DFT results

GdBiCu₂O₂Se₂ (P4mm) was studied in r2SCAN, where its valence-band hole effective mass within the ab plane equals 1.4 m₀ and its hole effective mass along c equals 5.2 m₀.